Computed values

With DFT (r2SCAN), we obtain for N_O with added H near the a-SiO2/a-InGaZnO4 interface (at a depth of 1.3 Å in amorphous InGaZnO4 from interface 1) (remark: one site in one model; includes a wider rearrangement of the stack; the passivant doesn't stay bonded at the defect; an unsure charge correction; not checked against measurements) a binding energy (positive if bound) relative to a free H atom (charge +3 before and after) of 3.47 eV.

Calculations on O substituting for C, plus added H, near the SiO2/4H-SiC(11-20) interface (interface 1, 2.5 Å inside the 4H-SiC) with DFT (r2SCAN) (remark: one site in one model; not checked against measurements) yield a binding energy (positive if bound) relative to a free H atom (charge +1 before and after) of 3.08 eV, a binding energy (positive if bound) relative to a free H atom (charge 0 before and after) of 1.56 eV, a binding energy (positive if bound) relative to a free H atom (Fermi level at the VBM of 4H-SiC) of 3.08 eV, a binding energy (positive if bound) relative to a free H atom (Fermi level at mid-gap of 4H-SiC) of 2.78 eV and a binding energy (positive if bound) relative to a free H atom (Fermi level at the CBM of 4H-SiC) of 2.15 eV.